Task: estimate the r2SCAN result for Ge4 La3 Pd2 (space group C2/m) (ε_[010] = -1%, uniaxial).
Answer: lattice parameter a 11.52 Å, b 4.290 Å, length of lattice vector c 8.636 Å, volumetric mass density 7.308 g/cm3, average nearest-neighbor distance 2.724 Å and shortest center-to-vertex distance in the La coordination polyhedron 3.233 Å

Task: estimate the r2SCAN result for Cu1 Fe1 Pd1 Pt1 (space group F-43m).
Answer: lattice parameter a 6.017 Å, volumetric mass density 12.84 g/cm3 and average nearest-neighbor distance 2.605 Å

Q: What does r2SCAN give for Al4 Ni1 Pt2 Rh1 (space group Imm2) (ε_[010] = -1.6%, uniaxial) (remark: doubtful: the k-mesh, or the interpolation on it, may be too coarse)?
A: The lattice parameter a is 5.910 Å, the length of lattice vector c is 12.45 Å, the shortest center-to-vertex distance in the Al coordination polyhedron is 2.553 Å and the largest Al–ligand distance in the first coordination shell is 3.166 Å.

Task: estimate the r2SCAN result for Mo1 S6 Se2 Sn3 (space group C2/m).
Answer: lattice parameter a 12.77 Å, b 7.537 Å, length of lattice vector c 7.313 Å, volumetric mass density 4.612 g/cm3, average nearest-neighbor distance 2.521 Å and conventional unit cell angle β 124.8 degrees